According to PET-MAD-S 1.6 (machine-learned potential), InGa6As5Bi2 [Imm2] has a K0 of 55 GPa.
At the r2SCAN level, Nb3Si2Sn2Ti [#156] shows a K0 of 128 GPa.
At the PET-OMat-S (machine-learned potential) level, AsAu3Ba6Sb2 [#15] shows a K0 of 31 GPa.
According to rev-vdW-DF2, Mn2GeBr6 [P-31m] has a K0 of 20 GPa.
At the PET-OMat-S (machine-learned potential) level, BaTa2S6 [C2/m] shows a K0 of 43 GPa.
At the PBEsol level, Co6Hf2Sc3Ta [#65] shows a K0 of 141 GPa.
At the MACE-MPA-0 (machine-learned potential) level, HfN4Ti2V [#8] shows a K0 of 242 GPa.
At the rev-vdW-DF2 level, xenon [#194] shows a K0 of 3 GPa. As measured, Xe (P63/mmc) has a bulk modulus of 4.3 GPa (hcp).
According to GFN1-xTB (tight binding), ordered AlP0.5As0.5 [#123] has a K0 of 89 GPa.
According to PET-OMat-S (machine-learned potential), TiNbCo4 [P4122] has a K0 of 195 GPa.
According to PBEsol, TaNbIr10 [C2/m] has a K0 of 356 GPa.
According to PBEsol, BrCaPSr [#160] has a K0 of 35 GPa.
According to PET-OMat-S (machine-learned potential), S2Sc2Te [#164] has a K0 of 66 GPa.
According to HSE06, Ga2NNiPt [#123] (P = 10 GPa) has a K0 of 219 GPa.
At the PBEsol level, CuIn8Ni2Pd [#89] shows a K0 of 90 GPa.
At the MACE-MPA-0 (machine-learned potential) level, O3SrTl [#221] shows a K0 of 93 GPa.
At the SevenNet-l3i5 (machine-learned potential) level, YPtAlGe [Cmcm] (remark: doubtful: it relaxed to a cell whose proportions differ from the given one's by over 8%) shows a K0 of 106 GPa.
At the HSE06 level, ordered TaPtAl0.5In0.5 [#115] shows a K0 of 186 GPa.
At the SevenNet-0 (machine-learned potential) level, OSn2Ti5Zr [#8] shows a K0 of 116 GPa.
At the SevenNet-0+D3(BJ) (machine-learned potential) level, C5H10F6N2O4Se2 [P21/c] shows a K0 of 9 GPa.
At the PBEsol level, O6Pd2Zr [#162] shows a K0 of 213 GPa.
According to SevenNet-0 (machine-learned potential), Cs2LuScSe4 [#166] has a K0 of 36 GPa.
At the PBEsol level, AlPd5 [#59] shows a K0 of 197 GPa.
At the EAM (force field) level, Cu4Fe3 [#146] shows a K0 of 132 GPa.